First-principles data

r2SCAN gives an H atom (of a hydroxyl; nearest O at 0.987 and 1.79 Å; its O has Ga at 1.97 Å (which has 5 O), In at 2.14 Å (5 O)) at an O vacancy holding two H (charge +2; as one H on metal and a hydroxyl; the missing O was bonded to 3 In and 1 Zn; nearest metals In at 2.1 Å, In at 2.1 Å, In at 2.6 Å, Zn at 2.7 Å and Ga at 3.2 Å) in melt-quenched amorphous InGaZnO₄ (quench rate 3 K/ps) (remark: such values missed their lab check, which had only other elements; a learned potential made the glass) a C_Q (e²qQ/h) of ²H of 0.227 MHz and a quadrupolar asymmetry parameter ηQ of 0.06.